Calculated properties

## bare Cu(111), reaction HBpin → C6H12BO2* + H* (by C-H scission; HBpin = pinacolborane), 0.88 nm² cell
r2SCAN+rVV10 results
dTS(C–H) of the bond cleaved in the reaction: 1.74 angstrom
lower bound on the magnitude of the imaginary vibrational frequency at the transition state: 950 1/cm